First-principles data

Task: estimate the HSE06 ΔSCF on r2SCAN+rVV10 geometries result for an N atom (in C9H17N2Zr; bonded to 2 C and Zr; one of 2 alike) of the adsorbed product of the step O-H* + ZrCp(NMe2)3 → O-Zr(C5H5)(NMe2)2* + HNMe2 on (0001)-oriented α-Al2O3 with its surface hydroxylated to 15.3 bridging OH per nm² (coverage 0.73 per nm²) (remark: not checked against measurements; the product may have lower forms).
Answer: XPS chemical shift of N 1s relative to nitrogen bonded to 2 C and Zr in gaseous cyclopentadienyl tris(dimethylamino)zirconium -1.72 eV